First-principles data

Ta5NbC3 in P3m1
functional: r2SCAN
near-Fermi-level density of states (DOS, window half-width ≈ 0.2 eV): 0.239 states/eV per atom

TiNbP2 in P-3m1, on the lattice of TiWP2
functional: LDA
near-Fermi-level density of states (DOS, window half-width ≈ 0.2 eV): 0.676 states/eV per atom
average vF: 3.215 10⁵ m/s

Y4ZrAl5 in P4/mmm
functional: r2SCAN+rVV10
near-Fermi-level density of states (DOS, window half-width ≈ 0.2 eV): 0.531 states/eV per atom

TaWSe3S in Pm, -0.75% equibiaxial strain in (001)
functional: rMS-RPBEl
near-Fermi-level density of states (DOS, window half-width ≈ 0.2 eV): 0.492 states/eV per atom

BaRuNiAs2 in I-4m2
functional: HSE06
near-Fermi-level density of states (DOS, window half-width ≈ 0.2 eV): 0.458 states/eV per atom
G_VRH: 50.02 GPa
polycrystalline Young's modulus (Hill): 125.6 GPa
elastic modulus C11: 165.6 GPa
elastic modulus C12: 57.43 GPa
elastic modulus C13: 56.73 GPa

Cd3SeC3 in P-6m2, fixed Ca3SeC3 cell
functional: r2SCAN
near-Fermi-level density of states (DOS, window half-width ≈ 0.2 eV): 0.392 states/eV per atom

WMo8 in I4/mmm, +1.2% equibiaxial strain in (100)
functional: r2SCAN+SOC
near-Fermi-level density of states (DOS, window half-width ≈ 0.2 eV): 0.542 states/eV per atom

TaWPd2 in P4mm
functional: PBEsol
near-Fermi-level density of states (DOS, window half-width ≈ 0.2 eV): 1.070 states/eV per atom
average vF: 2.695 10⁵ m/s